First-principles data

compound, symmetry, case, functional, remark, result
Y6GaSn2, P-62m, "(10-10) surface, 21.3 Å film", optB88-vdW, doubtful: it includes the strain energy of another functional's geometry, surface energy γ 1.20 J m-2
AuCu₂ (110) surface, "I4/mmm, No. 139", 4.3 Å thick film, r²SCAN, -, computed bandgap energy 0.00 eV